Calculations on an Ag_Sn center in Ag₂SnTe₂S [Cmc2₁] with r2SCAN+rVV10 with HSE06 band edges (remark: further charges may be stable) yield a unpaired electrons (charge 0) of 3, a unpaired electrons (charge -1) of 2 and a unpaired electrons (charge -2) of 1.